We ran HSEsol on Ca2TiSnO6 (#99) and found that its theoretical smallest direct gap is 4.108 eV.
We ran DFT-PBEsol on A15 V3Ge (Pm-3n) and found that its density of states within about 0.2 eV of the Fermi level is 1.544 states/eV per atom.